Calculated properties

compound  system  functional  remark  result
Mo(110)-(2×1)-O (0.5 ML, threefold hollow sites)  reaction Hf(NEtMe)4 → C12H31HfN4* + H* (by C-H scission, on the surface's metal atoms; Hf(NEtMe)4 = tetrakis(ethylmethylamido)hafnium), 1.12 nm² surface unit cell, gas-phase pressure of 10 Pa  transition-state theory on optB88-vdW//r²SCAN+rVV10  r2SCAN+rVV10 missed its lab check on sticking probabilities; assumes that the H is carried off; crowded by its periodic images; other bonds change too; with estimated vibrations  log10 of the net rate per site in s⁻¹, ignoring competing reactions (150 °C) 4.1; log10 of the net rate per site in s⁻¹, ignoring competing reactions (250 °C) 4.1; log10 of the net rate per site in s⁻¹, ignoring competing reactions (350 °C) 4.0; log10 of the net rate per site in s⁻¹, ignoring competing reactions (450 °C) 4.0
bare W(110)  reaction [C4H9S]* + MoO2Br2 → Br* + [C4H9S]MoO2Br* at a full inhibitor layer of butanethiol (bound by BuSH → C4H9S* + ½ H2; 6.1 per nm²), less one molecule per cell,, 1.48 nm² cell, gas at 10 Pa  transition-state theory on rev-vdW-DF2//r²SCAN+rVV10  not checked against measurements; from a constrained structure, not a true saddle; the adsorbed precursor is ionized, so this holds only at about one per cell; the reference layer relaxed to a lower form; the top may be a constrained point on the way into the layer; with estimated vibrations  log10 of the net rate per site in s⁻¹, ignoring competing reactions (250 °C) -1.0; log10 of the net rate per site in s⁻¹, ignoring competing reactions (400 °C) -1.0; log10 of the net rate per site in s⁻¹, ignoring competing reactions (550 °C) -1.0